* monoclinic CdPO2Cl (space group P2_1/m, No. 11): r²SCAN+D4 formation energy -1.45 eV per atom
* cubic Ba2ScSnO6 (space group Fm-3m, No. 225): DFT (LDA) formation energy -2.89 eV per atom
* rhombohedral ordered Cd0.5Mg0.5Se0.25Te0.75 (space group R3m, No. 160): DFT (r2SCAN) formation energy -0.88 eV per atom
* monoclinic NiCu2 (space group C2/m, No. 12): DFT-PBEsol formation energy 0.02 eV per atom